Simulation summary

r²SCAN shifted to the HSE06 gap run on CaNb2O3(PO4)2 in C2/c, no. 15 finished: refractive index along the b axis at 589 nm = 1.95, refractive index n for 589 nm light polarised at 39° to the c axis = 1.97, real part of the refractive index at 589 nm with the electric field 35° off the a axis = 2.00
r²SCAN shifted to the HSE06 gap run on SrLaCuOsO6 in P1 finished: n(589 nm) nearly ⊥ ab = 2.34, n(589 nm) at 39° from the b axis = 2.86, real part of the refractive index at 589 nm with the electric field 39° off the a axis = 2.96
r²SCAN shifted to the HSE06 gap run on lanthanum neptunium oxide (LaNpO5) in C2/c, no. 15 finished: refractive index along the c axis at 589 nm = 2.10, RI (589 nm, ⊥ bc plane) = 2.15, refractive index along the b axis at 589 nm = 2.24
r²SCAN shifted to the HSE06 gap + SOC run on Na2Li8U11W2O44 in P-1, no. 2 finished: real part of the refractive index at 589 nm with the electric field 37° off the a axis = 2.08, real part of the refractive index at 589 nm with the electric field 56° off the a axis = 2.11, n(589 nm) at 22° from the b axis = 2.14
r²SCAN shifted to the HSE06 gap run on LiBS3 in Pnma, no. 62 finished: na(589 nm) = 2.33, refractive index along the b axis at 589 nm = 2.48, refractive index along the c axis at 589 nm = 2.31
r²SCAN shifted to the HSE06 gap + SOC run on Bi2O2(SeO4) in Ccce, no. 68 finished: na(589 nm) = 2.38, refractive index along the b axis at 589 nm = 2.32, refractive index along the c axis at 589 nm = 2.38
r²SCAN shifted to the HSE06 gap run on La2SeF4 in R-3m finished: ordinary-ray index of refraction at a wavelength of 589 nm = 2.05, refractive index along the c axis at 589 nm = 2.06
r²SCAN+rVV10 shifted to the HSE06 gap run on C8H13NO7 in P-1, no. 2 finished: refractive index n for 589 nm light polarised at 42° to the c axis = 1.49, real part of the refractive index at 589 nm with the electric field 8° off the a axis = 1.64, n(589 nm) at 46° from the b axis = 1.80
r²SCAN+U shifted to the HSE06 gap run on Sr2La2Cr3MoO12 in C2/m, no. 12 finished: refractive index along the b axis at 589 nm = 2.43, real part of the refractive index at 589 nm with the electric field 29° off the a axis = 2.46, refractive index n for 589 nm light polarised at 10° to the c axis = 2.61
r²SCAN shifted to the HSE06 gap run on Li2GaBO4 in I-4, no. 82 finished: ordinary-ray index of refraction at a wavelength of 589 nm = 1.70, refractive index along the c axis at 589 nm = 1.72
r²SCAN+U+rVV10 shifted to the HSE06 gap run on potassium silver manganese chloride (KAg2MnCl8) in P-1, no. 2 finished: real part of the refractive index at 589 nm with the electric field 46° off the a axis = 3.07, refractive index n for 589 nm light polarised at 39° to the c axis = 2.24, real part of the refractive index at 589 nm with the electric field 47° off the a axis = 3.00
r²SCAN+U shifted to the HSE06 gap run on thallium magnesium manganese oxide (TlMg4Mn6O15) in R32, no. 155 finished: ordinary-ray index of refraction at a wavelength of 589 nm = 2.79, refractive index along the c axis at 589 nm = 2.94
r²SCAN shifted to the HSE06 gap run on lithium silver neptunium sulfide (Li3AgNp2S6) in C2/m, no. 12 finished: refractive index n for 589 nm light polarised at 29° to the c axis = 2.63, refractive index along the b axis at 589 nm = 2.66, real part of the refractive index at 589 nm with the electric field 14° off the a axis = 2.76
r²SCAN shifted to the HSE06 gap run on CuV2Te2O10 in P-1 finished: real part of the refractive index at 589 nm with the electric field 33° off the a axis = 2.31, n(589 nm) at 57° from the b axis = 2.43, refractive index n for 589 nm light polarised at 46° to the c axis = 2.59
r²SCAN+U shifted to the HSE06 gap run on strontium molybdenum fluoride (SrMoF7) in P21, no. 4 finished: refractive index along the b axis at 589 nm = 1.70, principal refractive index at 589 nm (axis close to the bc-plane normal) = 1.70, refractive index n for 589 nm light polarised at 9° to the c axis = 1.73
r²SCAN+U shifted to the HSE06 gap run on aluminum titanium oxide (AlTi2O5) in Cmcm, no. 63 finished: na(589 nm) = 2.10, refractive index along the b axis at 589 nm = 2.10, refractive index along the c axis at 589 nm = 0.17
r²SCAN shifted to the HSE06 gap run on SrGeS2 in Pm, no. 6 finished: real part of the refractive index at 589 nm with the electric field 51° off the a axis = 2.69, refractive index n for 589 nm light polarised at 35° to the c axis = 2.86, refractive index along the b axis at 589 nm = 3.72
r²SCAN+rVV10 shifted to the HSE06 gap run on C17H15FO3S in P-1, no. 2 finished: real part of the refractive index at 589 nm with the electric field 32° off the a axis = 1.68, n(589 nm) at 42° from the b axis = 1.81, refractive index n for 589 nm light polarised at 24° to the c axis = 1.97
r²SCAN+rVV10 shifted to the HSE06 gap run on sodium lithium protactinium chloride (NaLiPaCl6) in P-31c, no. 163 finished: ordinary-ray index of refraction at a wavelength of 589 nm = 1.72, refractive index along the c axis at 589 nm = 1.70
r²SCAN+rVV10 shifted to the HSE06 gap run on Rb2P2S6 in Immm, no. 71 finished: na(589 nm) = 2.25, refractive index along the b axis at 589 nm = 2.00, refractive index along the c axis at 589 nm = 2.22
r²SCAN+rVV10 shifted to the HSE06 gap run on C10H8Br2N2Pd in C2/c, no. 15 finished: refractive index n for 589 nm light polarised at 23° to the c axis = 1.70, refractive index along the b axis at 589 nm = 2.25, real part of the refractive index at 589 nm with the electric field 44° off the a axis = 2.36
r²SCAN shifted to the HSE06 gap + SOC run on thallium lead iodide (Tl2PbI4) in C2/m, no. 12 finished: real part of the refractive index at 589 nm with the electric field 15° off the a axis = 2.96, refractive index along the b axis at 589 nm = 3.10, refractive index n for 589 nm light polarised at 17° to the c axis = 3.15
r²SCAN shifted to the HSE06 gap run on SnSb2O6 in P-31m finished: ordinary-ray index of refraction at a wavelength of 589 nm = 2.19, refractive index along the c axis at 589 nm = 2.25
r²SCAN+U shifted to the HSE06 gap run on cobalt manganese niobium oxide (Co3Mn3Nb2O16) in P1, no. 1 finished: n(589 nm) nearly ⊥ ab = 2.59, n(589 nm) at 8° from the b axis = 2.69, principal refractive index at 589 nm (axis close to the bc-plane normal) = 2.77
r²SCAN shifted to the HSE06 gap run on lithium beryllium hydride (LiBeH3) in P-1, no. 2 finished: n(589 nm) nearly ⊥ ab = 1.75, real part of the refractive index at 589 nm with the electric field 13° off the a axis = 1.78, n(589 nm) at 10° from the b axis = 1.78
r²SCAN+rVV10 shifted to the HSE06 gap run on C20H24Cl4N2O4Pd in P-1 finished: real part of the refractive index at 589 nm with the electric field 29° off the a axis = 1.65, n(589 nm) at 27° from the b axis = 1.99, refractive index n for 589 nm light polarised at 5° to the c axis = 2.14
r²SCAN shifted to the HSE06 gap run on PbEu(OH)2Br2 in Cm, no. 8 finished: real part of the refractive index at 589 nm with the electric field 15° off the a axis = 1.80, refractive index along the b axis at 589 nm = 1.92, refractive index n for 589 nm light polarised at 13° to the c axis = 1.99
r²SCAN shifted to the HSE06 gap run on Sc3O2F5 in Pnma, no. 62 finished: na(589 nm) = 1.82, refractive index along the b axis at 589 nm = 1.77, refractive index along the c axis at 589 nm = 1.76
r²SCAN+rVV10 shifted to the HSE06 gap run on Ag5Br4F in R3m, no. 160 finished: ordinary-ray index of refraction at a wavelength of 589 nm = 2.08, refractive index along the c axis at 589 nm = 2.10
r²SCAN+U shifted to the HSE06 gap run on thallium chromium molybdenum oxide (TlCrMo2O8) in Pnma, no. 62 finished: na(589 nm) = 2.12, refractive index along the b axis at 589 nm = 2.12, refractive index along the c axis at 589 nm = 2.14
r²SCAN shifted to the HSE06 gap + SOC run on Rb3NbPoSe3 in R3m, no. 160 finished: ordinary-ray index of refraction at a wavelength of 589 nm = 2.62, refractive index along the c axis at 589 nm = 2.92
r²SCAN+rVV10 shifted to the HSE06 gap run on C5H5N3O4 in P21/c, no. 14 finished: refractive index along the b axis at 589 nm = 1.76, real part of the refractive index at 589 nm with the electric field 21° off the a axis = 1.80, refractive index n for 589 nm light polarised at 13° to the c axis = 2.06